First-principles data

crystal  symmetry  case  theory  surface energy [J m⁻²]
Er3InN  Pm-3m  (110) surface  PBEsol  1.63
CoMgZn(101) surface  Imma  -  r2SCAN  1.48
PPd₅Tl(112) surface  P4/mmm  -  r2SCAN  1.25
ordered Cd₀.₂₅Zn₀.₇₅O(110) surface  P-43m  -  r2SCAN+rVV10  1.22
Cu6ZnFe2Ge3S12  I-4  (100) surface  r2SCAN  1.10
rhombohedral CaO₄U(01-12) surface  -  -  r2SCAN  0.73
B₃O₆Sc(100) surface  C2  -  r2SCAN+rVV10  0.82
BaO₁₇Si₅Y₄(011) surface  P2₁/m  -  r2SCAN  1.32
GaLiS₄Zn₂(101) surface  I-42m  -  r2SCAN  0.63
Ho5TeS4  R-3m  (10-17) surface  r2SCAN+rVV10  0.95
P₄S₃(001) surface  Pnma  -  r2SCAN+rVV10  0.20
Sc2MnH6  Fm-3m  (331) surface  r2SCAN  1.10